[HISS] O vacancy near the interface of SiO2 on Si0.75Ge0.25(110) strained to Si, 0.6 Å deep in the a-SiO2 layer measured from interface 2, bonded to 2 Si (remark: one site in one model; shallow levels aren't counted): stable charge across the gap of Si0.75Ge0.25 = 0.00 e
[DFT-HSE06] Si dangling bond (backed by two Ge and one O) with added CH3 near the interface of HfO2/SiO2 on Si0.75Ge0.25(001) strained to Si, 0.4 Å inside Si0.75Ge0.25 from its lower (001) interface with SiO2 (interface 4) (remark: one site in one model; shallow levels aren't counted; a lower structure may be missing): stable charge across the gap of Si0.75Ge0.25 = 0.00 e